Within DFT-r2SCAN, Fe substituting for Ru in TaRuP (Pnma) (1 in 8) is found to have a substitution energy E_sub of 0.5 eV.
Within DFT-PBEsol, gold replacing platinum in Cu3La2Pt (Fmmm) (1 out of 6) is found to have a substitution energy E_sub of 0.5 eV.